| Formula | Case | Functional | Remark | Result |
|---|---|---|---|---|
| perovskite SrHfO$_3$ supercell of 8 formula units with 1 Hf replaced by W and 1 Sr removed | lowest-energy configuration found, zero stress, space group P1, pseudocubic axes a ≤ b ≤ c, single-domain response at 0 K and constant strain | r2SCAN+rVV10 with PBEsol's Born charges and ε∞ | this method missed its lab check; the cell is polar, so this may be a frozen ferroelectric's response | minimum principal static relative permittivity 30.5; second-largest principal static dielectric constant 38.3; largest eigenvalue of the static dielectric tensor 39.6 |
| hydroxylated ($\bar{1}$11) face of monoclinic-phase HfO$_2$ with singly coordinated OH at 2.3 nm⁻² and bridging OH at 2.3 nm⁻² | band of the bend of OH bonded to two Hf (the 4th highest in wavenumber of 4 such; one mode per cell) at the reacting site after the step O-H* + SiH3(NSi2H6) → O-SiH3* + disilazane, computational cell 1.3 nm² in area | rev-vdW-DF2 | not checked against measurements; the product may have lower forms | surface-normal component of the infrared intensity per cell 14 km/mol |
| amorphous multicomponent oxide with In, Ga and Zn cations in a mole ratio of 1:3:6 | metal with a share of the trapped electrons at an O vacancy (charge 0) | HSE06 ΔSCF on r2SCAN geometries | not checked against measurements; a learned potential made the glass; some sites may ionize in a larger cell; some sites include a lasting rearrangement of the glass | site-averaged Ga 2p CLS (31 Ga sites, site BE minus mean Ga BE in the defect-free film) -0.36 eV; lowest shift in Ga 2p core-electron binding energy (ΔCEBE) among 31 gallium sites, measured from the gallium mean in the defect-free film -0.98 eV; Ga 2p binding energy minus its mean over Ga atoms in the defect-free film, highest of 31 sites where the atom in question is Ga 0.78 eV; 1σ scatter in ΔE$_B$(Ga 2p) over 31 sites where the atom is Ga 0.37 eV; site-averaged Zn 2p CLS (24 Zn sites, site BE minus mean Zn BE in the defect-free film) 0.00 eV; lowest shift in Zn 2p core-electron binding energy (ΔCEBE) among 24 zinc sites, measured from the zinc mean in the defect-free film -0.72 eV |
| fluorinated w-ZnO(10$\bar{1}$0), 11.9 F nm⁻² | Br atom (bonded to 2 Zn of the surface; accepting an H bond from O) of reacted HBr (split into Br (on Zn) and H (on O)), at a coverage of 0.75/nm² | r2SCAN ΔSCF on r2SCAN+rVV10 geometries | not checked against measurements; the surface is metastable, as it has a lower form; other products may be lower | Br 3d5/2 BE shift (reference: Br attached to H in HBr vapor) -1.96 eV; Br 3d5/2 BE shift, initial-state part (reference: Br bonded to H in gas-phase HBr) 0.38 eV; electronic relaxation part of the bromine 3d5/2 XPS shift, referenced to Br attached to H in HBr vapour -2.34 eV |
| amorphous SiO$_2$ surface with 4.1 OH groups per nm² | band of the antisymmetric Si-O stretch of O bonded to two Si (one mode per cell) at the reacting site after the step O-H* + SiH3(NiPr2) → O-SiH3* + HNiPr2, computational cell 1.5 nm² in area | rev-vdW-DF2 | such values missed their lab check in r2SCAN+rVV10; one small patch, and a learned potential made the glass; the product may have lower forms | harmonic wavenumber 1081 cm⁻¹ |
| amorphous In-Ga-Zn oxide (In:Ga:Zn = 2:3:1) | O atom (bonded to 2 In and 1 Ga; 3.24 Å from the defect) at an O vacancy holding one H (charge -1; as H on metal; the missing O was bonded to 2 In and 2 Ga; nearest metals In at 1.6 Å, In at 2.1 Å, Ga at 2.2 Å, Ga at 2.3 Å and Zn at 3.4 Å) | r2SCAN meta-GGA | such values missed their lab check; a learned potential made the glass; metals trap two of the electrons, and in HSE06 such forms are almost never as stable as charge +1 | C_Q (e²qQ/h) of ¹⁷O 6.72 MHz; quadrupolar asymmetry parameter η$_Q$ 0.28 |
| baddeleyite (ZrO$_2$) | scandium-tantalum pair (ScZr–TaZr), charge -1, spin 1/2, about C1 symmetry, nucleus: Zr with 7 O at 2.06 to 2.26 Å, 3.47 Å from the atom with the most spin | r2SCAN on HSE06 geometries | not checked against measurements | quadrupolar coupling constant of ⁹¹Zr -22.2 MHz |
| the aqueous cleavage of the Sc-N bond of ScCl2(H2O)-NHSc(OH)2(H2O) (a cluster model of ScN) by OH⁻ | 3 further explicit waters, etchant at 1 mol/L, hydrolysis | ωB97M-V/C-PCM//B3LYP-D4 | this method missed its lab check; the change with temperature is unreliable; the metal has fewer neighbors than in many solids, so may react far more easily than its film; the metal may hold too few waters; ωB97M-V's barriers on metals are below measured ones; forms with a further bridge, which can be much lower, were left out | log10 of the pseudo-first-order Eyring rate constant per bond in s⁻¹ at 80 °C and 1 mol/L etchant 3.5 |
| P on Zr's site in amorphous ZrB2 | mean over sites | r2SCAN meta-GGA | not checked against measurements; a learned potential made the glass; some hops end in hardly any well; sites were chosen for an easy hop of the host's atom | hopping barrier to a neighbouring vacant Zr site 0.48 eV |
| product complex of the gas-phase ligand exchange NiCl2 + Al(N(CH3)2)3 → Ni(N(CH3)2)Cl + Al(N(CH3)2)2Cl | S = 1 | ωB97X-V | - | Al–Cl separation for the bond created by the reaction 2.15 Å; Mayer bond order of the Al–Cl bond formed in the reaction 1.12 |
| H-saturated Ge(100)-2×1 (two H per dimer, one on each Ge) | band of the N-C stretch of CH3 bonded to N (mixed with the C-C stretch of CH3 bonded to C; the lower in wavenumber of 2 such; 3 modes per cell) at the reacting site after the step Ge-H* + Hf(NEtMe)4 → Ge-Hf(NEtMe)3* + HNEtMe, computational cell 1.3 nm² in area | DFT (PBEsol) | the product may have lower forms | average length of the stretching bonds 1.449 Å |
| N diffusion along the coincidence interface of Ru(0001) with Si-terminated 3C-SiC(111) | 4:3 surface unit cells, twist angle 30°, in-plane strain in SiC of 1.4% and 1.4% | DFT (PBEsol) | the same calculation in r2SCAN missed its lab check; an idealized interface | solute segregation energy from the preferred site in bulk ruthenium (negative for binding) -1.65 eV |